Simulation summary

Calculations on a Lu substitutional on Hf (Lu_Hf) (next to 4 S, 1 Se and 1 Te) in monoclinic ordered HfS₁.₂Se₀.₄Te₀.₄ [Cm] (sublattice concentration 1/10) with rVV10 (remark: doubtful: it relaxed to a cell whose proportions differ from the given one's by over 8%) yield a DOS near E_F (about ±0.4 eV) of 0.115 states/eV per atom.
With HSE, we obtain for a (100) slab of tetragonal CaRbSb [P4/nmm] (d_slab = 8.0 Å) a mean nearest-neighbour distance of 3.253 Å, a height difference between the highest and lowest nuclei in the film of 5.264 Å and a min. internuclear distance of 3.009 Å.
Calculations on a (010) slab of orthorhombic Ni₂CoMo₃Si₃ [Imm2] (d_slab = 8.1 Å) with MS-B86bl yield a DOS near E_F (about ±0.2 eV) of 0.589 states/eV per atom.
With HSE, we obtain for tetragonal Ag₄Pt [I4/m] a theoretical band gap of 0.00 eV.
Calculations on trigonal GaBN₂ [P3m1] with GGA-PBEsol yield a static dielectric constant of 10.5.
With PET-OMat-S (machine-learned potential), we obtain for Hf4Fe [I4/m] an elastic stiffness coefficient c11 of 156.6 GPa, an elastic stiffness coefficient c12 of 85.86 GPa, an elastic stiffness coefficient c13 of 77.02 GPa, an elastic stiffness coefficient c33 of 186.1 GPa and an elastic stiffness coefficient c44 of 36.13 GPa.
Calculations on N substituting for S in TlCuS [P4/nmm] (1 in 8) with r²SCAN+rVV10 yield a substitution energy E_sub of 3.02 eV.
With r²SCAN, we obtain for a (110) slab of cubic ZnAuY₂ [Fm3̄m] (d_slab = 5.0 Å) a DOS near E_F (about ±0.2 eV) of 0.996 states/eV per atom.
With r²SCAN, we obtain for LaYSc6 [P-6m2] a length of lattice vector a of 6.872 Å and a cell length c of 5.365 Å.
Calculations on a neutral Mo vacancy (site 2 of 2) in Hf2Mo4CN5 [C2] (36-atom cell) with r²SCAN yield an average nearest-neighbor outward relaxation at the defect site of 0.114 Å and a largest displacement of a host atom of 0.264 Å.
Calculations on the (100) surface of AgCuIn2Te4 [I-42m] (15.8 Å film) with HSE yield a theoretical E_g^dir of 0.826 eV.
Calculations on a Zn substitutional on Ge (Zn_Ge) (next to 1 Ge, 4 Hf and 4 Ta) in monoclinic Ta₃Hf₂Ge₄ [P2₁/c] (sublattice concentration 1/16) with PET-OMat-S (machine-learned potential) yield a substitution energy E_sub of 0.58 eV.
With r²SCAN, we obtain for a neutral vacant S site (Va_S) in rhombohedral In₂Pd₃S₂ [R3̄m] (28-site supercell, all Δμ = 0 relative to the elemental phases) a defect formation enthalpy ΔH_f of 1.96 eV.
With GGA-PBEsol, we obtain for a Co substitutional on Ir (Co_Ir) (site 2 of 2) in hexagonal Ir₆CrV [P6̄m2] (sublattice concentration 1/18) a substitution energy E_sub of 0.37 eV.
Calculations on orthorhombic RuHfSi [Pnma] with PET-OMAD-S (machine-learned potential) yield an E_f of -0.94 eV/atom.
Calculations on a neutral vacant O site (Va_O) (site 7 of 8) in monoclinic Fe₄La₃CaO₁₂ [Pm] (40-atom supercell) with r²SCAN yield a DOS near E_F (about ±0.4 eV) of 0.242 states/eV per atom, a spin polarization P close to the Fermi level of -24.23 %, a total magnetic moment per cell of 37.31 μB and a largest atomic spin magnetic moment of 3.956 μB.